Computed values

* Mg3Ru2PtSn3 (P-62m): HSE06 hybrid DFT (remark: doubtful) density of states within about 0.2 eV of the Fermi level 0.400 states/eV per atom
* ZrIr2Zn (Fm-3m), (110) surface, 8.9 Å film: r2SCAN+SOC density of states within about 0.2 eV of the Fermi level 0.464 states/eV per atom
* SrRhGe3 (I4mm), (100) surface, 8.8 Å film: r2SCAN+SOC density of states within about 0.2 eV of the Fermi level 0.542 states/eV per atom
* Rh4NiZn, (100)-oriented slab, around 13 Å in thickness, indices relative to the ordered structure's axes, outermost Ni exchanged for Co: HSE12s density of states within about 0.2 eV of the Fermi level 0.461 states/eV per atom, spin polarisation near the Fermi level -45.92 %, largest spin moment on one atom 2.616 μB
* ZrNiAuAl (P-3m1), (10-10) surface, 7.4 Å film: r2SCAN meta-GGA density of states within about 0.2 eV of the Fermi level 0.675 states/eV per atom
* TiAg, (101) film, about 14 Å thick, with Cu for the outermost Ag: BLYP density of states within about 0.2 eV of the Fermi level 0.744 states/eV per atom
* CoNiAs (F-43m): GGA-PBEsol density of states within about 0.2 eV of the Fermi level 0.781 states/eV per atom, mean Fermi velocity 3.146 10⁵ m/s, shear modulus (Hill average) 42.57 GPa, Young's modulus (Hill average) 118.8 GPa, elastic constant C11 212.9 GPa, elastic constant C12 178.6 GPa
* Sr3AgIn (Cmcm): HSE06 hybrid DFT density of states within about 0.2 eV of the Fermi level 0.710 states/eV per atom
* Ti2BN(001) (Cmcm), 9.0 Å thick film: HISS density of states within about 0.2 eV of the Fermi level 0.268 states/eV per atom
* RuIr2Co2(10-10) (P-3m1), 6.9 Å thick film: DFT-LDA density of states within about 0.2 eV of the Fermi level 1.250 states/eV per atom, spin polarisation near the Fermi level -33.69 %, largest spin moment on one atom 1.839 μB
* Mn2Zr2CGe2(100) (I4/mmm), 5.7 Å thick film: GGA-PBEsol density of states within about 0.2 eV of the Fermi level 0.760 states/eV per atom, spin polarisation near the Fermi level -8.46 %, largest spin moment on one atom 2.163 μB
* Cu3Au-type MnPd3(111), 8.9 Å thick film: r2SCAN meta-GGA (remark: doubtful) density of states within about 0.2 eV of the Fermi level 0.775 states/eV per atom, spin polarisation near the Fermi level -31.86 %